Calculated properties

We ran a mean-field microkinetic model on optB88-vdW//rev-vdW-DF2 (worse than guessing on published processes) on Mo deposition on an Mo(321) substrate by thermal ALD with sequential exposures to MoOCl₄ and then CH₃OH (doses: 10 Pa for 2 s then 100 Pa for 10 s, with 5 s purges) (remark: this model missed its lab check; every site acts as a step edge in the model; saturation is unsure, as dense layers rebuild the surface; no growth of Mo, with solid MoO2 favoured; that may be false, as this functional puts deposition too far uphill) and found that its net Mo growth per cycle (100 °C) is 0.00 atoms/nm², its net Mo growth per cycle (200 °C) is 0.00 atoms/nm², its net Mo growth per cycle (300 °C) is 0.00 atoms/nm² and its net Mo growth per cycle (400 °C) is 0.00 atoms/nm². We ran a mean-field microkinetic model on r²SCAN+rVV10//rev-vdW-DF2 (worse than guessing on published processes) on the thermal ALD cycle MoO₂Cl₂ → purge → Si₂Cl₆ → purge → H₂ → purge for Mo₃Si on the Si-terminated (110) surface of Mo₃Si (doses: 10 Pa for 2 s then 100 Pa for 10 s then 100 Pa for 10 s, with 5 s purges) (remark: this model missed its lab check; some by-products' volatility is assumed; saturation is unsure, as dense layers rebuild the surface; self-limited growth, with solid SiO2 favoured) and found that its net Mo growth per cycle (200 °C) is 0.18 atoms/nm², its net Si growth per cycle (200 °C) is 0.065 atoms/nm², its net Mo growth per cycle (300 °C) is 0.41 atoms/nm² and its net Si growth per cycle (300 °C) is 0.14 atoms/nm². We ran a mean-field microkinetic model on optB88-vdW//rev-vdW-DF2 (worse than guessing on published processes) on thermal ALD of MoSi2 on Si-terminated tetragonal MoSi2(112) from MoO2Cl2, then SiHCl3, then H2 (doses: 10 Pa for 2 s then 100 Pa for 10 s then 100 Pa for 10 s, with 5 s purges) (remark: this model missed its lab check; some by-products' volatility is assumed; saturation is unsure, as dense layers rebuild the surface; no growth of MoSi2, with solid SiO2 favoured; that may be false, as this functional puts deposition too far uphill; not yet steady) and found that its net Mo growth per cycle (300 °C) is 0.00 atoms/nm² and its net Si growth per cycle (300 °C) is -0.012 atoms/nm².